Computed values

compound; system; method; remark; leading-edge position of the O K-edge XAS at σ_abs = 0.25 Mb [eV]; normalized first moment of the O K-edge XAS spectrum over 528–548 eV [eV]; photon energy of the 1st of 3 absorption maxima at the oxygen K edge [eV]; position of the 2nd of 3 oxygen K-edge absorption peaks [eV]; hν at O K-edge XAS peak 3 of 3 [eV]
amorphous InGaZnO4 generated with a cooling rate of 3 K/ps; O atom (neighbours Ga at 1.81 Å (which has 4 O), Ga at 1.85 Å (4 O), Zn at 1.95 Å (4 O)), defect-free, melt-quenched sample 4, broadened by 1 eV, energy scale aligned to the experimental peak of ZnO; r2SCAN with half a core hole; "such values missed their lab check; a learned potential made the glass"; 532.57; 539.46; 534.2; 538.0; 541.7